{"formula": "Al₃ZnTi₂", "case": "(100)-oriented slab, ca. 8 Å thick, in the ordered crystal's own setting", "xc": "r2SCAN", "N(E) within ~0.2 eV of EF [states/eV per atom]": 0.531}
{"formula": "Al₄Ni₂PtIr", "sg": "I4mm", "xc": "r2SCAN", "N(E) within ~0.2 eV of EF [states/eV per atom]": 0.435}
{"formula": "ScBN₂(001) slab", "sg": "C2/m", "case": "film thickness 9.8 Å", "xc": "rev-vdW-DF2", "work function φ [eV]": 5.0}
{"formula": "InSc₂MgN", "sg": "P4/mmm", "case": "carbon substituting for nitrogen, site fraction 1/8", "xc": "HSEsol", "N(E) within ~0.4 eV of EF [states/eV per atom]": 0.172}